compound & system & functional & remark & result \\
\hline
clean Ru(0001) surface & reaction Ru(tmm)(CO)3 → C7H5O3Ru* + H* (by C-H scission; Ru(tmm)(CO)3 = tricarbonyl(trimethylenemethane)ruthenium) at a full inhibitor layer of FC6H4NH2 (bound by FC6H4NH2 → C6H5NF* + ½ H2; 2.5 per nm²), 1.57 nm² surface unit cell, gas-phase pressure of 10 Pa & transition-state theory on optB88-vdW//r2SCAN+rVV10 & not checked against measurements; assumes that the H is carried off; from a constrained structure, not a true saddle; the top may be a constrained point on the way into the layer; with estimated vibrations & log10 of the net rate per site in s⁻¹ at 150 °C, for this reaction in the absence of competing ones -12.4; log10 of the net rate per site in s⁻¹ at 250 °C, for this reaction in the absence of competing ones -10.3; log10 of the net rate per site in s⁻¹ at 350 °C, for this reaction in the absence of competing ones -8.8 \\
amorphous HfO$_2$ with no terminating surface groups & reaction RuCp2 → Ru(C5H5)* + C5H5* (RuCp2 = bis(cyclopentadienyl)ruthenium), 1.19 nm² surface unit cell, gas-phase pressure of 10 Pa & transition-state theory on HSE06-D3(BJ)//r2SCAN+rVV10 & r2SCAN+rVV10 missed its lab check on sticking probabilities; an approximate top, which may be no true saddle; one patch of a glass that a learned potential made; the product can fall back, so it assumes a further step that takes 1 s & log10 of the net rate per site in s⁻¹ at 150 °C, for this reaction in the absence of competing ones -7.4; log10 of the net rate per site in s⁻¹ at 250 °C, for this reaction in the absence of competing ones -4.8; log10 of the net rate per site in s⁻¹ at 350 °C, for this reaction in the absence of competing ones -5.6; log10 of the net rate per site in s⁻¹ at 450 °C, for this reaction in the absence of competing ones -6.6 \\
clean (100) surface of TiN & reaction MoO2Cl2 → MoO2Cl* + Cl* at a full inhibitor layer of isopropanol (bound by iPrOH → C3H7O* + ½ H2; 5.0 per nm²), 1.78 nm² surface unit cell, gas-phase pressure of 10 Pa & transition-state theory on r2SCAN+rVV10 & not checked against measurements; from a constrained structure, not a true saddle; its electronic state is in doubt; the adsorbed precursor is ionized, so this holds only at about one per cell; the product can fall back, so it assumes a further step that takes 1 s; the top may be a constrained point on the way into the layer; with estimated vibrations & log10 of the net rate per site in s⁻¹ at 250 °C, for this reaction in the absence of competing ones -5.1; log10 of the net rate per site in s⁻¹ at 400 °C, for this reaction in the absence of competing ones -7.2; log10 of the net rate per site in s⁻¹ at 550 °C, for this reaction in the absence of competing ones -8.4 \\
amorphous Al$_2$O$_3$ surface with an OH density of 7.2 nm⁻² & reaction O-[C5H10F3Si]* + MoO2Cl2 → O-MoOCl2(O[C5H10F3Si])* at a full inhibitor layer of (dimethylamino)dimethyl(3,3,3-trifluoropropyl)silane (bound by SiMe2(C2H4CF3)(NMe2) + H* → SiC5H10F3* + C2H7N; 1.8 per nm²), 1.11 nm² surface unit cell, gas-phase pressure of 10 Pa & transition-state theory on rev-vdW-DF2//r2SCAN+rVV10 & not checked against measurements; one patch of a glass that a learned potential made; the product can fall back, so it assumes a further step that takes 1 s; the slab has a lower form; with estimated vibrations & log10 of the net rate per site in s⁻¹ at 250 °C, for this reaction in the absence of competing ones -11.5; log10 of the net rate per site in s⁻¹ at 400 °C, for this reaction in the absence of competing ones -12.3; log10 of the net rate per site in s⁻¹ at 550 °C, for this reaction in the absence of competing ones -12.8 \\
β-Si3N4(0001) with 6.0 OH and 6.0 NH per nm², carrying the product of O-H* + Ru(PhEt)(Et-chd) → O-Ru(PhEt)(Et-chd·H)* & reaction Ru(PhEt)(Et-chd·H)* + H2 → RuH(PhEt)(Et-chd·H)* + H* (with that H on an atom that held the fragment), 1.50 nm² surface unit cell, gas-phase pressure of 10 Pa & transition-state theory on ωB97M-V//r2SCAN+rVV10 & not checked against measurements; a by-product's leaving isn't counted; a lower path may exist; a product has no bond to the surface, and might desorb; other bonds change too; the product can fall back, so it assumes a further step that takes 1 s; the slab has a lower form; with estimated vibrations & log10 of the net rate per site in s⁻¹ at 150 °C, for this reaction in the absence of competing ones -7.9; log10 of the net rate per site in s⁻¹ at 250 °C, for this reaction in the absence of competing ones -5.8; log10 of the net rate per site in s⁻¹ at 350 °C, for this reaction in the absence of competing ones -5.2; log10 of the net rate per site in s⁻¹ at 450 °C, for this reaction in the absence of competing ones -6.0 \\
clean W(110) surface & reaction HfCp(NMe2)3 → Hf(C5H5)(NMe2)2* + NMe2* (HfCp(NMe2)3 = (cyclopentadienyl)tris(dimethylamido)hafnium) at a full inhibitor layer of butanethiol (bound by BuSH → C4H9S* + ½ H2; 6.1 per nm²), less one molecule per cell,, 1.48 nm² surface unit cell, gas-phase pressure of 10 Pa & transition-state theory on r2SCAN+rVV10 & not checked against measurements; from a constrained structure, not a true saddle; the final products' energy is unknown; the reference layer relaxed to a lower form; with estimated vibrations & log10 of the net rate per site in s⁻¹ at 150 °C, for this reaction in the absence of competing ones -70.6; log10 of the net rate per site in s⁻¹ at 250 °C, for this reaction in the absence of competing ones -58.5; log10 of the net rate per site in s⁻¹ at 350 °C, for this reaction in the absence of competing ones -50.2 \\
clean Co(0001) surface & reaction Ru(tmm)(CO)3 → C7H5O3Ru* + H* (by C-H scission; Ru(tmm)(CO)3 = tricarbonyl(trimethylenemethane)ruthenium) at a full inhibitor layer of butylphosphonic acid (bound by BuPO3H2 → PC4H10O3* + ½ H2; 5.4 per nm²), 1.47 nm² surface unit cell, gas-phase pressure of 10 Pa & transition-state theory on rev-vdW-DF2//r2SCAN+rVV10 & not checked against measurements; from a constrained structure, not a true saddle; the final products' energy is unknown; the inhibitors move aside, over an unknown barrier; with estimated vibrations & log10 of the net rate per site in s⁻¹ at 150 °C, for this reaction in the absence of competing ones -93.0; log10 of the net rate per site in s⁻¹ at 250 °C, for this reaction in the absence of competing ones -75.5; log10 of the net rate per site in s⁻¹ at 350 °C, for this reaction in the absence of competing ones -63.6 \\
amorphous SiO$_2$ surface with an OH density of 4.1 nm⁻² & reaction O-[C5H10F3Si]* + HfCl4 → O-HfCl3* + [C5H10F3Si]Cl at a full inhibitor layer of (dimethylamino)dimethyl(3,3,3-trifluoropropyl)silane (bound by SiMe2(C2H4CF3)(NMe2) + H* → SiC5H10F3* + C2H7N; 2.1 per nm²), 1.45 nm² surface unit cell, gas-phase pressure of 10 Pa & transition-state theory on HSE06-D3(BJ)//r2SCAN+rVV10 & not checked against measurements; one patch of a glass that a learned potential made; the slab has a lower form; with estimated vibrations & log10 of the net rate per site in s⁻¹ at 150 °C, for this reaction in the absence of competing ones -17.4; log10 of the net rate per site in s⁻¹ at 250 °C, for this reaction in the absence of competing ones -14.1; log10 of the net rate per site in s⁻¹ at 350 °C, for this reaction in the absence of competing ones -11.9 \\
clean Mo(110) surface & reaction MoCl5 → MoCl4* + Cl* at a full inhibitor layer of 1,3-diisopropylimidazol-2-ylidene (bound by IiPr → C9H15N2* + ½ H2; 2.0 per nm²), 1.54 nm² surface unit cell, gas-phase pressure of 10 Pa & transition-state theory on r2SCAN+rVV10 & not checked against measurements; each molecule is taken to wait as the bound ion; from a constrained structure, not a true saddle; the adsorbed precursor is ionized, so this holds only at about one per cell; the product can fall back, so it assumes a further step that takes 1 s; the reference layer relaxed to a lower form; with estimated vibrations & log10 of the net rate per site in s⁻¹ at 250 °C, for this reaction in the absence of competing ones 1.8; log10 of the net rate per site in s⁻¹ at 400 °C, for this reaction in the absence of competing ones 1.1; log10 of the net rate per site in s⁻¹ at 550 °C, for this reaction in the absence of competing ones 0.7 \\
Si0.5Ge0.5(100)-(2×1), with one H on each dimer atom & reaction Si-H* + Ru(dmbd)(CO)3 → Si-Ru(CO)3(dmbd·H)* (Ru(dmbd)(CO)3 = tricarbonyl(2,3-dimethylbutadiene)ruthenium), 1.22 nm² cell, gas at 10 Pa & transition-state theory on optB88-vdW//r2SCAN+rVV10 & r2SCAN+rVV10 missed its lab check on sticking probabilities; one random arrangement of the alloy; the product can fall back, so it assumes a further step that takes 1 s; the saddle may be that of another motion; with estimated vibrations & log10 of the net rate per site in s⁻¹ at 150 °C, for this reaction in the absence of competing ones -10.1; log10 of the net rate per site in s⁻¹ at 250 °C, for this reaction in the absence of competing ones -10.8; log10 of the net rate per site in s⁻¹ at 350 °C, for this reaction in the absence of competing ones -11.2; log10 of the net rate per site in s⁻¹ at 450 °C, for this reaction in the absence of competing ones -11.6 \\
clean Cu(111) surface & reaction Ru(acac)3 → Ru(acac)2* + acac* (Ru(acac)3 = tris(acetylacetonato)ruthenium), 1.48 nm² surface unit cell, gas-phase pressure of 10 Pa & transition-state theory on optB88-vdW//r2SCAN+rVV10 & r2SCAN+rVV10 missed its lab check on sticking probabilities; a lower, reacted state exists; the product can fall back, so it assumes a further step that takes 1 s; the saddle may be that of another motion & log10 of the net rate per site in s⁻¹ at 150 °C, for this reaction in the absence of competing ones -1.9; log10 of the net rate per site in s⁻¹ at 250 °C, for this reaction in the absence of competing ones -4.4; log10 of the net rate per site in s⁻¹ at 350 °C, for this reaction in the absence of competing ones -6.1; log10 of the net rate per site in s⁻¹ at 450 °C, for this reaction in the absence of competing ones -7.2 \\
bare C54-TiSi$_2$(001) slab & reaction C5H13O2Si* + H2O → C5H14O3Si + H* at a full inhibitor layer of trimethoxy(propyl)silane (bound by Si(nPr)(OMe)3 → SiC5H13O2* + CH3O*; 1.3 per nm²), 1.57 nm² surface unit cell, gas-phase pressure of 10 Pa & transition-state theory on r2SCAN+rVV10 & this method missed its lab check on layers' densities and losses; a higher saddle may lie on the way; other bonds change too; the slab has a lower form; with estimated vibrations & log10 of the net rate per site in s⁻¹ at 150 °C, for this reaction in the absence of competing ones 0.8; log10 of the net rate per site in s⁻¹ at 250 °C, for this reaction in the absence of competing ones 1.6; log10 of the net rate per site in s⁻¹ at 350 °C, for this reaction in the absence of competing ones 1.7; log10 of the net rate per site in s⁻¹ at 450 °C, for this reaction in the absence of competing ones 1.7 \\
NiSi(010) without adsorbates, in the Pnma convention that takes b as the shortest axis & reaction MoO2Cl2 → MoOCl2* + O* at a full inhibitor layer of (dimethylamino)trimethylsilane (bound by SiMe3(NMe2) → SiC5H14N* + ½ H2; 0.9 per nm²), 1.13 nm² surface unit cell, gas-phase pressure of 10 Pa & transition-state theory on r2SCAN+rVV10 & not checked against measurements; from a constrained structure, not a true saddle; the product can fall back, so it assumes a further step that takes 1 s; the slab has a lower form; with estimated vibrations & log10 of the net rate per site in s⁻¹ at 250 °C, for this reaction in the absence of competing ones 2.4; log10 of the net rate per site in s⁻¹ at 400 °C, for this reaction in the absence of competing ones 1.8; log10 of the net rate per site in s⁻¹ at 550 °C, for this reaction in the absence of competing ones 1.5 \\
amorphous MoO$_3$, OH coverage 4.1 nm⁻² (native MoOx model) & reaction Ru(tmm)(CO)3 → Ru(tmm)(CO)2* + CO (Ru(tmm)(CO)3 = tricarbonyl(trimethylenemethane)ruthenium) at a full inhibitor layer of ethanol (bound by EtOH + OH* → C2H5O* + H2O; 3.4 per nm²), less one molecule per cell,, 1.46 nm² surface unit cell, gas-phase pressure of 10 Pa & transition-state theory on r2SCAN+rVV10 & not checked against measurements; from a constrained structure, not a true saddle; one patch of a glass that a learned potential made; with estimated vibrations & log10 of the net rate per site in s⁻¹ at 150 °C, for this reaction in the absence of competing ones -11.7; log10 of the net rate per site in s⁻¹ at 250 °C, for this reaction in the absence of competing ones -9.4; log10 of the net rate per site in s⁻¹ at 350 °C, for this reaction in the absence of competing ones -7.8 \\
H-terminated Si(110) (one H per top-layer Si atom) & reaction Si-H* + Ge2H6 → Si-GeH3* + GeH4, 1.25 nm² surface unit cell, gas-phase pressure of 10 Pa & transition-state theory on optB88-vdW//r2SCAN+rVV10 & r2SCAN+rVV10 missed its lab check on sticking probabilities; a lower path may exist; an upper limit; with estimated vibrations & log10 of the net rate per site in s⁻¹ at 150 °C, for this reaction in the absence of competing ones -22.7; log10 of the net rate per site in s⁻¹ at 250 °C, for this reaction in the absence of competing ones -18.3; log10 of the net rate per site in s⁻¹ at 350 °C, for this reaction in the absence of competing ones -15.2; log10 of the net rate per site in s⁻¹ at 450 °C, for this reaction in the absence of competing ones -12.9 \\